Calculated properties

According to RPBE-D3//r2SCAN+rVV10, GeH4 adsorbed on α-quartz SiO2(0001) with 9.7 × 10¹⁴ geminal silanols per cm² (coverage 0.70 per nm², intact) (remark: the same calculation in r2SCAN+rVV10 missed its lab check) has an adsorption energy (negative if bound) of -0.18 eV.
At the r2SCAN+rVV10 level, Ti(NMe2)4 adsorbed on Si(100)-(2×1), with one H on each dimer atom (coverage 0.85 per nm², intact) (remark: not checked against measurements) shows an adsorption energy (negative if bound) of -0.63 eV.
At the r2SCAN+rVV10 level, HCOOH adsorbed on amorphous Si3N4 with 4.3 NH2 and 4.3 NH per nm² (coverage 0.86 per nm², intact) (remark: not checked against measurements; one small patch, and a learned potential made the glass; the surface is metastable, as it has a lower form) shows an adsorption energy (negative if bound) of -1.02 eV.
According to rev-vdW-DF2, AlMeCl2 adsorbed on bare TiN(100) (coverage 0.86 per nm², intact) (remark: the same calculation in r2SCAN+rVV10 missed its lab check; counts from the monomer, though the vapour can be largely dimers) has an adsorption energy (negative if bound) of -2.36 eV.
According to HSE06-D3//r2SCAN+rVV10, Mo(CO)6 adsorbed on bare monoclinic ZrO2(-111) (coverage 0.75 per nm², intact) (remark: not checked against measurements) has an adsorption energy (negative if bound) of -1.56 eV.
According to RPBE-D3//r2SCAN+rVV10, SiMe3(NMe2) adsorbed on hydroxylated α-Al2O3(0001), with 15.3 bridging OH per nm² (coverage 0.73 per nm², intact) (remark: not checked against measurements) has an adsorption energy (negative if bound) of -0.88 eV.
According to optB88-vdW//rev-vdW-DF2, SiHF3 on Mo(321) (remark: the same calculation in rev-vdW-DF2 missed its lab check; some starts fell apart, so it may be short-lived) has an adsorption energy E_ads (negative = bound) of -0.43 eV and a formation energy referenced to gas-phase HF, SiH4 and H2 of -4.50 eV.
At the ωB97M-V//r2SCAN+rVV10 level, aniline adsorbed on amorphous HfO2 with 6.7 OH per nm² (coverage 0.84 per nm², intact) (remark: not checked against measurements; one small patch, and a learned potential made the glass) shows an adsorption energy (negative if bound) of -1.47 eV.
At the rev-vdW-DF2 level, N2H4 adsorbed on the (0001) face of ruthenium already covered with 1.3 cyclopentadienyl ligands per square nanometer (1.59 nm² cell) (remark: this method missed its lab check on clean surfaces) shows an adsorption energy E_ads (negative = bound) of -1.44 eV.
At the RPBE//rev-vdW-DF2 level, CH3C(CH2)CH3 on Cu(111) (remark: the same calculation in rev-vdW-DF2 missed its lab check) shows an adsorption energy E_ads (negative = bound) of 0.34 eV and a ΔE_f [CH4(g)/H2(g) reference] of 4.02 eV.
According to r2SCAN+rVV10, AlMe2(OiPr) adsorbed on Si0.5Ge0.5(100), with OH on each dimer's Si and H on its Ge, on alternate sides of the row (coverage 0.82 per nm², intact) (remark: not checked against measurements; one random arrangement of the alloy; counts from the monomer, though the vapour can be largely dimers; at best metastable, as a reacted form is lower in r2SCAN+rVV10) has an adsorption energy (negative if bound) of -1.53 eV.
According to rev-vdW-DF2, CoCp(CO)2 adsorbed on Al/Co-terminated CoAl(110) (remark: this method missed its lab check; the program warned about an electronic state) has an adsorption energy E_ads (negative = bound) of -2.89 eV and a reaction energy to form it from solid cobalt and gaseous CH4, H2O and H2 of 6.86 eV.
At the rev-vdW-DF2//r2SCAN+rVV10 level, AlCl3 adsorbate on a hydroxylated Y2O3(111) surface (bixbyite structure) with a bridging OH coverage of 3.1 per nm² (coverage 0.52 per nm², intact) (remark: not checked against measurements; counts from the monomer, though the vapour can be largely dimers) shows an adsorption energy (negative if bound) of -3.69 eV.
At the optB88-vdW//rev-vdW-DF2 level, SiHCl3* on Si-terminated NiSi2(111) (remark: the same calculation in rev-vdW-DF2 missed its lab check) shows an adsorption energy E_ads (negative = bound) of -0.50 eV and a formation energy referenced to gas-phase HCl, SiH4 and H2 of -3.00 eV.
According to r2SCAN+rVV10//rev-vdW-DF2, H2 adsorbed on the Ir(111) surface precovered with 1.9 × 10^14 CH2CHCH2/cm² (1.03 nm² cell) (remark: the same calculation in rev-vdW-DF2 missed its lab check on clean surfaces) has an adsorption energy E_ads (negative = bound) of -0.08 eV and a change in adsorption energy relative to the clean surface (positive = weaker binding) of -0.03 eV.
At the rev-vdW-DF2 level, Al(CH3)3(ads) on (Al,Ni)-terminated NiAl(110) (Ni precoverage = 22.4 atoms/nm²) (0.94 nm² cell) (remark: this method missed its lab check on clean surfaces; the surface itself rearranges; the program warned about an electronic state; the layer rearranges into a higher form than its reference, and a lower one may exist; an adsorbed state may be short-lived) shows an adsorption energy E_ads (negative = bound) of -2.25 eV and a change in adsorption energy relative to the clean surface (positive = weaker binding) of -1.34 eV.